When an O atom (of a hydroxyl; neighbours Ga at 1.99 Å (which has 5 O), Zn at 2.01 Å (4 O), Zn at 2.18 Å (5 O); H at 0.979 Å; 0.98 Å from the defect) at interstitial H (charge +1; as a hydroxyl; nearest metals Zn at 2.4 Å, Ga at 2.5 Å, Zn at 2.7 Å, Zn at 2.7 Å and Zn at 2.7 Å) in a-InGaZnO (In:Ga:Zn = 1:1:4) (broadening width 1 eV, energies corrected to reproduce the experimental peak in ZnO) is calculated with r2SCAN with a full core hole (remark: such values missed their lab check; a learned potential made the glass; includes a lasting rearrangement of the glass), the O K-edge onset energy (σ = 0.25 Mb) is 533.72 eV, the O K-edge absorption centroid position in the 528–548 eV window is 539.84 eV, the location of the 1st of 2 maxima in the O K-edge absorption cross-section is 536.0 eV and the photon energy of O K-edge absorption peak 2 of 2 is 539.3 eV. We ran optB88-vdW//r2SCAN+rVV10 on the reaction N-H* + MoO2Cl2 → N-MoO2Cl* + HCl at a full inhibitor layer of butanoic acid (bound by nPrCOOH + NH2* → C4H7O2* + NH3; 4.3 per nm²) on amorphous Si3N4 with 4.3×10¹⁴ cm⁻² NH2 and 4.3×10¹⁴ cm⁻² NH (1.16 nm² of surface per supercell) (remark: not checked against measurements; its edge-sharing tetrahedra may be unusually reactive; one patch of a glass that a learned potential made; the slab has a lower form) and found that its ΔE‡ relative to the separated reactants is 0.53 eV, its activation barrier from the adsorbed state is 1.51 eV, its ΔE_rxn (separated reactants → adsorbed products) is -0.19 eV and its reaction energy from the separated reactants to the separated products is 0.32 eV. When an Mo atom dissolved interstitially in amorphous GeSe2 (most stable site in each amorphous cell, cell-averaged) is calculated with DFT (r2SCAN) (remark: not checked against measurements; a learned potential made the glass; the guest binds to a flaw of the glass in some cells; inside a band), the (2+/+) level relative to the valence band maximum is -0.20 eV. When AlH3Cl* → AlH2Cl* + H* on Ru(0001) is calculated with r2SCAN+rVV10//rev-vdW-DF2 (remark: the same calculation in rev-vdW-DF2 missed its lab check), the energy barrier for the surface reaction from the adsorbed initial state is 0.09 eV. We ran HSE06 + Boltzmann transport with a constant mean free path on FeB-type HfSi (space group Pnma) (r2SCAN structure, axes b < c < a) (remark: the same calculation in r2SCAN missed its lab check) and found that its ordinary RH (B ∥ a, B → 0, 295 K) is -7.42 ×10⁻¹⁰ m³/C, its initial slope dρ_H/dB of the ordinary Hall resistivity for B ∥ b at 295 K (negative if electron-like) is -23.7 ×10⁻¹⁰ m³/C, its low-field ordinary Hall coefficient RH at 295 K for B ∥ c is -3.64 ×10⁻¹⁰ m³/C and its ordinary Hall effect (OHE) coefficient averaged over orientations at 295 K (weak field, negative for electrons) is -11.6 ×10⁻¹⁰ m³/C. When the gas-phase dissociation CFI3⁻ → CFI2 + I⁻ is calculated with ωB97M-V//ωB97X-D3(BJ) (remark: not checked against measurements), the 0 K dissociation energy is 0.74 eV. When the elementary step AlClF2* → AlF2* + Cl* at the Al/Ir-terminated (110) surface of IrAl is calculated with rev-vdW-DF2 (remark: an earlier saddle may be higher), the d(Al–Cl) at the transition state for the bond being cleaved is 3.00 Å, the ν‡ (magnitude of the imaginary frequency, fixed slab) is 28 1/cm, the Bader charge on the adsorbate in the transition state (net) is -0.20 e and the ZPE difference between transition state and initial state is -0.02 eV. We ran PBEsol on rescaled r2SCAN geometries on vacancy-trapped oxygen in Ag (space group Fm-3m) (exposed to O2 gas at 1 bar, equilibrium vacancy population, compound formation suppressed) (remark: not checked against measurements) and found that its log10 of the equilibrium concentration of dissolved O in atoms per host atom at 100 °C is -10.6, its log10 of the equilibrium concentration of dissolved O in atoms per host atom at 400 °C is -7.2 and its log10 of the equilibrium concentration of dissolved O in atoms per host atom at 800 °C is -5.6. We ran HSE06 on r2SCAN+rVV10 geometries on a free-standing (001) film of 6 cation layers cut from tetragonal (P42/nmc) Hf0.5Zr0.5O2 (indexed on a 3.6 × 3.6 × 5.2 Å cell, Hf and Zr in alternate planes, with 2 HF taken up on each face per 26 Å² cell) (remark: not checked against measurements; it may have no barrier to the lower form; only metastable) and found that its surface energy per unit area (mean of both faces, relative to the crystal and free HF at 0 K) is -0.47 J m⁻², its excess energy over the bulk monoclinic (P21/c) polymorph and free HF molecules at 0 K is -1.5 meV per cation and its energy of adsorption on the initially bare film, per HF (negative when energetically favoured) is -1.416 eV. We ran r2SCAN+rVV10 on a C atom (in C2H3O2; bonded to 2 O and C) of reacted acetic acid (split into C2H3O2 (on Si) and H (on O)) on dried amorphous SiO2 surface with strained, exposed Si and a free OH density of 1.4 nm⁻² (adsorbed at an areal density of 0.69/nm²) (remark: one small patch, and a learned potential made the glass; the surface is metastable, as it has a lower form; other products may be lower) and found that its shortest C–O bond is 1.21 Å, its C-O bond length (max) is 1.36 Å, its C–C bond length is 1.49 Å and its height relative to the topmost heavy atom of the surface before adsorption is 1.0 Å. When the reaction HfCpCl3 → HfCl3* + C5H5* (HfCpCl3 = trichloro(cyclopentadienyl)hafnium) on clean TiSi2(001) with the C54 structure (in-plane cell area 1.57 nm², pressure of the gas 10 Pa) is calculated with transition-state theory on rev-vdW-DF2//r2SCAN+rVV10 (remark: this method missed its lab check on sticking probabilities; a higher saddle may lie on the way; includes a rearrangement of the surface; other bonds change too; the product can fall back, so it assumes a further step that takes 1 s; the slab has a lower form; with estimated vibrations), the log10(net TOF / s⁻¹) at 150 °C, without competing reactions is 3.4, the log10(net TOF / s⁻¹) at 250 °C, without competing reactions is 2.9, the log10(net TOF / s⁻¹) at 350 °C, without competing reactions is 2.5 and the log10(net TOF / s⁻¹) at 450 °C, without competing reactions is 2.3. We ran harmonic transition-state theory on optB88-vdW//rev-vdW-DF2 on AlH3Cl* → AlH3* + Cl* on Mo(110) (remark: the same calculation in rev-vdW-DF2 missed its lab check on barriers) and found that its log10 of the backward rate constant in site⁻¹ s⁻¹ at 300 °C and unit coverages is 5.5. We ran rev-vdW-DF2 on the reaction C2H5* → CH3CH* + H* on Co(0001) and found that its d(C–H) at the transition state for the bond being cleaved is 1.62 Å, its ν‡ (magnitude of the imaginary frequency, fixed slab) is 799 1/cm, its Bader charge on the adsorbate in the transition state (net) is -0.41 e and its ZPE difference between transition state and initial state is -0.12 eV. We ran DFT (PBEsol) on polar orthorhombic (Pca21) Hf0.5Zr0.5O2 with Ba on 3.12% of the cation sites and compensating vacancies on 1.56% of the O sites ((001) film at +2% biaxial strain, one quasi-random Zr16Hf15BaO63 cell, single domain, axis 1 the long one and 3 along the polarization as counted from fluorite) (remark: not checked against measurements) and found that its stiffness coefficient C44 is 77 GPa, its stiffness coefficient C55 is 62 GPa and its stiffness coefficient C66 is 92 GPa. When gaseous MgCl (name: magnesium monochloride) is calculated with binary-encounter-Bethe (BEB) theory on Hartree-Fock orbitals with an ωB97M-V threshold (remark: not checked against measurements), the total electron-impact ionization cross section at 8 eV is 0.0825 Å², the total electron-impact ionization cross section at 10 eV is 0.609 Å², the total electron-impact ionization cross section at 12 eV is 1.14 Å², the total electron-impact ionization cross section at 15 eV is 2.49 Å², the total electron-impact ionization cross section at 20 eV is 4.23 Å² and the total electron-impact ionization cross section at 30 eV is 5.94 Å². When an O atom (bonded to 3 In; to 3 In and 1 Zn without the defect; 2.68 Å from the defect) at an O vacancy holding two H (charge 0; as two H on metals; the missing O was bonded to 3 In and 1 Zn; nearest metals In at 2.1 Å, In at 2.1 Å, In at 2.1 Å, In at 3.3 Å and In at 3.8 Å) in a-InGaZnO (In:Ga:Zn = 4:1:1) is calculated with LAK on r2SCAN geometries (remark: such values missed their lab check; a learned potential made the glass; includes a lasting rearrangement of the glass), the ¹⁷O QCC (C_Q) is 5.25 MHz. We ran r2SCAN+rVV10 on the reaction HfCl4 → HfCl4* (between the inhibitors) at a full inhibitor layer of aniline (bound by aniline + OH* → C6H6N* + H2O; 3.6 per nm²) on wurtzite CoO(0001) with 5.7 bridging OH per nm² (a model of cobalt's native oxide) (1.40 nm² cell) (remark: not checked against measurements) and found that its ΔE_rxn (separated reactants → adsorbed products) is -2.37 eV. When an O atom (neighbours Ga at 1.80 Å (which has 4 O), Zn at 1.96 Å (4 O), Zn at 2.00 Å (4 O)) in a-InGaZnO (In:Ga:Zn = 1:3:2) (pristine, quenched model 4, 1 eV broadening, energies calibrated against the measured ZnO peak) is calculated with LAK with a full core hole on r2SCAN geometries (remark: not checked against measurements; a learned potential made the glass), the absolute height of the 1st of 4 peaks in the oxygen K-edge absorption spectrum is 1.14 Mb, the O K-edge XANES peak height (absolute cross section, 2nd of 4 peaks) is 0.44 Mb, the maximum cross-section of the 3rd of 4 peaks in the O K-edge absorption spectrum is 0.49 Mb and the O K-edge XAS peak cross-section (peak 4 of 4) is 0.37 Mb. We ran PBEsol on HSE06 geometries on Al on Zr's site in monoclinic ZrO2 (space group P21/c) (charge +1, spin 1, about C1 symmetry, nucleus: Al with 6 O at 1.85 to 2.10 Å, part of the defect, 2.1 Å from the atom with the most spin) (remark: a lower, rearranged state exists; the isotropic part lacks core polarization) and found that its isotropic component of the aluminum-27 hyperfine interaction is -7.29 MHz and its axial hyperfine coupling constant b of ²⁷Al with A∥ = a + 2b is 0.25 MHz. We ran optB86b-vdW on an antiparallel bilayer of HfSe2 in AbC AcB stacking (under a vertical pressure of 8 GPa, sites lettered from the bottom, anions in capitals) (remark: not checked against measurements; sensitive to the choice of valence shells) and found that its d_int (distance between the layers' facing atomic planes) is 2.570 Å. When an O atom (bonded to 3 Al at 1.78 to 2.00 Å; 6.4 Å from the defect's centre; 5.0 Å into the amorphous Al2O3 from the interface at the Ga face (0001) of Al0.25Ga0.75N) at an O vacancy (charge +1; spin moment 1 μB; 3.2 Å into the amorphous Al2O3 from the interface at the N face (000-1) of Al0.25Ga0.75N) in a stack of Al2O3 on Al0.25Ga0.75N(0001) is calculated with PBEsol ΔSCF on HSE06 geometries (remark: atoms' shifts narrowly missed their lab check; one small model of the interface; the glass has partly ordered; the mean of any spin-split line), the O 1s BE shift vs. the same atom without the defect is 0.20 eV. When a gold interstitial (Au_{i}) in cubic Y2O3 (under the most favourable growth conditions for the dopant, Δμ_Au = 0 eV relative to the elemental phase) is calculated with r2SCAN with HSE06 band edges (remark: a lower state may be missing; not checked against measurements), the formation energy in the +2 charge state with the Fermi level at the valence band maximum is 0.46 eV, the formation energy in the +1 charge state with the Fermi level at the valence band maximum is 1.62 eV, the formation energy in the 0 charge state with the Fermi level at the valence band maximum is 5.64 eV and the formation energy with the Fermi level at midgap is 4.45 eV. We ran HSE06 + transition-state theory with r2SCAN prefactors on an O vacancy in amorphous In-Ga-Zn oxide (In:Ga:Zn = 5:1:3) (168-atom sample no. 5) (remark: a learned potential made the glass; not checked against measurements) and found that its activation energy for defect diffusion (charge +2, 100–400 °C) is 1.40 eV and its Arrhenius pre-exponential of the diffusivity as log10(D0 in cm²/s), q = +2, T = 100–400 °C is -1.1. We ran r2SCAN+rVV10 on the reaction C5HF6O2* + H* → Hhfac at a full inhibitor layer of hexafluoroacetylacetone (enol) (bound by Hhfac + OH* → C5HO2F6* + H2O; 2.7 per nm²) on amorphous Al2O3 with 7.2 OH/nm² (1.11 nm² of surface per supercell) (remark: one patch of a glass that a learned potential made; the slab has a lower form) and found that its transition-state Bader charge of the reacting Al atom is 2.59 e and its transition-state Bader charge of the reacting H atom is 0.67 e. When a cluster of 5 Bi atoms on a MoS2 monolayer (adsorption only, no surface reaction) is calculated with r2SCAN+rVV10 (remark: this method missed its lab check; the program warned about an electronic state), the energy of the heaped or upright form less the flat-lying form is -0.92 eV. When an O vacancy holding one H (charge 0; as H on metal; the missing O was bonded to 2 In and 1 Zn; nearest metals In at 2.3 Å, Zn at 2.5 Å, Zn at 2.6 Å, In at 2.7 Å and In at 2.8 Å) in In-Zn-O in the amorphous phase (In:Zn at. ratio 1:5) is calculated with HSE06 on r2SCAN geometries (remark: not checked against measurements; a learned potential made the glass; the structure isn't a minimum in HSE06; this form is never the stable one in HSE06), the root-mean-square width of the entire electron spin resonance spectrum arising from indium, gallium and hydrogen hyperfine interactions is 266.6 mT, the standard deviation of the complete electron paramagnetic resonance line shape from hyperfine coupling to all indium, gallium and hydrogen nuclei but the single largest contributor is 9.4 mT and the spin PR (fraction of the ~150-atom supercell) is 0.048. When a Ga atom (neighbours O at 1.81, 1.82, 1.88 and 1.90 Å; nearest metal Zn at 3.01 Å; 2.41 Å from the defect) at interstitial H (charge +1; as a hydroxyl; nearest metals Ga at 2.4 Å, Zn at 2.7 Å, Zn at 2.9 Å, Zn at 2.9 Å and Ga at 3.1 Å) in low-density a-InGaZnO4 (ρ = 5.24 g/cm³) is calculated with HSE06 ΔSCF on r2SCAN geometries (remark: not checked against measurements; a learned potential made the glass; without the cell's charged background, about 0.2 eV higher per unit of positive charge), the ΔBE(Ga 2p) relative to the Ga mean in the defect-free film is 0.20 eV. When the gas-phase ion-pair formation e⁻ + c-C4H6F2 → C4H5F2⁺ (SMILES FC1(F)[CH]CC1) (rearranged) + H⁻ + e⁻ (parent molecule: 1,1-difluorocyclobutane) is calculated with ωB97M-V//ωB97X-D3(BJ) (remark: not checked against measurements), the thermochemical threshold Eth(0 K) is 10.58 eV. We ran rev-vdW-DF2//r2SCAN+rVV10 on the reaction Hf* + 4 Cl* + CH3CN(g) → Hf vacancy + HfCl4(CH3CN)(g) at a top Hf atom (originally bonded to 4 O and 3 Cl) on chlorinated monoclinic HfO2(-111), with 9.2 Cl per nm² (1.31 nm² cell) (remark: not checked against measurements; includes the strain of a crowded layer; may include a rearrangement of the surface) and found that its energy of the overall reaction per atom removed is 0.12 eV. We ran PBEsol ΔSCF on r2SCAN+rVV10 geometries on a surface Ir atom (bonded to H and 9 Ir; 1.2 Å below the adsorbate-free surface's top heavy atom; one of 2 alike) beside intact adsorbed ZrCp(NMe2)3 on Ir(111)-(2×2) with 0.25 ML of O in fcc sites (adsorbed at an areal density of 0.98/nm²) (remark: its lab check passed, but had no case like this) and found that its Ir 4f7/2 BE (vs. EF, one-point calibration to experiment) is 60.38 eV and its XPS chemical shift of Ir 4f7/2 from the substrate component is -0.43 eV. When CH3N(CH)CH3(ads) → CH3N(CH)CH2(ads) + H(ads) on Ni-terminated δ-Ni2Si(100) (axes b < a < c) is calculated with rev-vdW-DF2 (remark: not checked against measurements), the ΔE of reaction with adsorbates at infinite separation is 0.10 eV. We ran r2SCAN+rVV10 on Si(OEt)4 adsorbed on Si(100)-(2×1), with one F on each dimer atom (coverage 0.85 per nm², reacted: split into SiC6H15O3F (with F from the surface, unbound) and C2H5O (on Si), 1 Si-O bond opened) (remark: not checked against measurements; other products may be lower) and found that its reactive adsorption energy from the gas (negative if exothermic) is -1.10 eV.